Calculated properties

ordered GaP₀.₂As₀.₈ [R3m], +1% biaxial strain parallel to (0001) by GFN1-xTB (tight binding) -> strain-induced change in total energy 1.728 meV per atom, mean in-plane stress σ∥ (positive = tensile) 1.172 GPa
ordered In₀.₅Al₀.₁₂₅Ga₀.₃₇₅P₀.₇₅As₀.₂₅ [Pm], -2.4% biaxial strain parallel to (001), zero out-of-plane strain by DFT (PBE) -> strain-induced change in total energy 14.40 meV per atom, mean in-plane stress σ∥ (positive = tensile) -4.089 GPa